N12 run on A15 Nb3Rh, Ti on the Nb site, 1 in 24 finished: DOS within ~0.4 eV of E_F = 0.914 states/eV per atom
OFR2 run on Cu3AsS4 (P-43m), Fe substituting for As, 1 in 4 finished: DOS within ~0.4 eV of E_F = 0.475 states/eV per atom, DOS spin polarization near E_F = 8.37 %, net spin magnetisation per cell = 3.303 μ_B, highest spin magnetic moment among all atomic sites = 3.173 μ_B
HSE06 run on InGa3As3Bi (Cm) finished: computed E_gap = 0.0 eV
r2SCAN run on monoclinic ordered Ta0.5Nb0.5C (P2/m, #10), neutral Nb vacancy (site 2 of 2), 24-atom cell, from the pure elements finished: defect formation enthalpy ΔH_f = 4.3 eV
r2SCAN run on BaPd3Ga4 (P4/mmm), Al substituting for Ga, 1 in 16 finished: DOS within ~0.4 eV of E_F = 0.417 states/eV per atom
rVV10 run on Heusler NbRu2Al, Cd on the Al site, 1 in 8 finished: DOS within ~0.4 eV of E_F = 0.272 states/eV per atom
HSE06 run on rhombohedral SrNiAl2 (11-20) (R-3m, #166), 6.3 Å film finished: computed E_gap = 0.0 eV
HISS run on Ba6Au2Al (Fmmm), (100) surface, 8.5 Å film finished: computed E_gap = 0.0 eV